First-principles data

crystal & method & shortest nearest-neighbor distance across the interface [Å] & dipole-induced potential shift at the interface [eV] \\
\hline
Cu₂SnTe₃(010) on top of Ba₂BiSbO₆(101̄4) & r2SCAN+rVV10 & 2.00 & 0.684 \\